Simulation summary

Calculations on As substituting for Te (5-fold site) in Na2PtTe2 (Cmc21) (1 in 12) with DFT (r2SCAN) yield a total spin moment m_s of the cell of 1 μB and a largest single-site spin moment (m_max) of 0.278 μB.
Calculations on the (010) VTi3C2N2 surface (Cm, No. 8) (slab thickness = 5.9 Å) with DFT (r2SCAN) yield a density of states within about 0.2 eV of the Fermi energy of 0.515 states/eV per atom.
With PBEsol+DMFT, we obtain for a neutral P-on-Fe antisite in Nb4FeP (P4/mcc) (24-atom cell) a maximum long-time d-shell magnetic moment in the paramagnetic phase of 0.276 μB and a largest equal-time local magnetic moment of any d shell of 1.794 μB.
With PBEsol+DMFT, we obtain for Cu3Au-type Pt3Mn a maximum long-time d-shell magnetic moment in the paramagnetic phase of 3.959 μB and a largest equal-time local magnetic moment of any d shell of 4.065 μB.